Calculated properties

[r2SCAN ΔSCF on r2SCAN+rVV10 geometries] pristine tungsten (110) substrate, surface W atom (bonded to 10 W, and to N of the adsorbate; 0.1 Å above the adsorbate-free surface's top heavy atom) beside intact adsorbed pyrrole, at a coverage of 0.88/nm² (remark: its lab check passed, but had no case like this): core-level W 4f7/2 binding energy (from the Fermi level, calibrated to one measured line) = 31.44 eV, core-level W 4f7/2 binding-energy shift (relative to the substrate's own line) = 0.05 eV, initial-state part of the W 4f7/2 shift (relative to the substrate's own line) = 0.23 eV, final-state (screening) part of the W 4f7/2 shift (relative to the substrate's own line) = -0.18 eV